Calculated properties

DFT-r2SCAN gives the (103) surface of YCo2Ge2 [I4/mmm] a surface energy σ of 1.29 J/m^2. DFT-r2SCAN predicts that a (30-32) slab of Sr3Pd2P3 [P-62m, no. 189] has a surface energy σ of 0.85 J/m^2. DFT-r2SCAN predicts that a (011) slab of Rb2As3 [Fmmm, no. 69] has a surface energy σ of 0.24 J/m^2. r2SCAN+rVV10 predicts that a (100) slab of Cu2ZnGeTe2S2 [P1, no. 1] has a surface energy σ of 0.61 J/m^2. DFT-r2SCAN predicts that a (311) slab of InAs has a surface energy σ of 0.73 J/m^2. In experiments on InAs (F-43m), the surface energy is 0.43 J/m² (single crystal, (110) face, indentation). DFT-r2SCAN predicts that a (114) slab of BaGe5 [Imma, no. 74] (remark: perhaps lowered by a distortion) has a surface energy σ of 0.49 J/m^2. r2SCAN+U predicts that a (211) slab of Cu2CdO4 [I4_1/a, no. 88] has a surface energy σ of 1.31 J/m^2. r2SCAN+rVV10 gives a (001) slab of TiSe3 [P2_1/m, no. 11] a surface energy σ of 0.18 J/m^2. DFT-r2SCAN gives a (111) slab of cubic SnO2 [Pa-3, no. 205] a surface energy σ of 1.31 J/m^2. DFT-r2SCAN predicts that a (221) slab of Mg6Au [Cmcm, no. 63] has a surface energy σ of 0.85 J/m^2. DFT-r2SCAN predicts that a (110) slab of LaPdSi2 [Cmcm, no. 63] has a surface energy σ of 1.26 J/m^2. r2SCAN+rVV10 gives a (101) slab of CeHf7O16 [P1, no. 1] (remark: may be polar) a surface energy σ of 1.64 J/m^2.